{"formula": "amorphous Al2O3 on amorphous InGa3Zn2O8", "case": "added O atom (bonded to 1 O at 1.46 Å and 3 Al at 2.05 to 2.12 Å; 2.9 Å into the amorphous Al2O3 from the interface) at interstitial O (charge 0; 2.9 Å into the amorphous Al2O3 from the interface) in a stack", "xc": "HSE06 ΔSCF", "remark": "atoms' shifts narrowly missed their lab check; one small model of the interface; includes a wider rearrangement of the stack", "core-level O 1s binding-energy shift (relative to the mean line inside the amorphous Al2O3 without the defect) [eV]": 1.63}